Simulation summary

Compound  System  Method  Result
pre-reaction complex of the gas-phase ligand exchange Ti(CH3)Cl3 + AlI3 → TiCl3I + Al(CH3)I2  2S+1 = 1  ωB97X-D3(BJ)  Ti-C bond length (bond that breaks during the reaction) 2.01 Å; Ti-C MBO (bond broken on reaction) 1.24; Al-I bond length (bond that breaks during the reaction) 2.58 Å; Al-I MBO (bond broken on reaction) 0.72; Ti–I separation for the bond created by the reaction 2.75 Å; Mayer bond order of the Ti–I bond formed in the reaction 0.72
reactant complex of the gas-phase ligand exchange TiCpCl3 + Al(CH3)3 → Ti(CH3)Cl3 + Al(CH3)2Cp  2S+1 = 1  ωB97X-D3(BJ)  Ti-C bond length (bond that breaks during the reaction) 2.31 Å; Ti-C MBO (bond broken on reaction) 2.24; Al-C bond length (bond that breaks during the reaction) 1.97 Å; Al-C MBO (bond broken on reaction) 1.05; Ti–C separation for the bond created by the reaction 4.14 Å; Mayer bond order of the Ti–C bond formed in the reaction 0.00
product complex of the gas-phase ligand exchange Mo(CH2CHCH2)Cp(CO)2 + TiCl4 → MoCpCl(CO)2 + Ti(CH2CHCH2)Cl3  2S+1 = 1  ωB97X-D3(BJ)  Ti–C separation for the bond created by the reaction 2.09 Å; Mayer bond order of the Ti–C bond formed in the reaction 1.69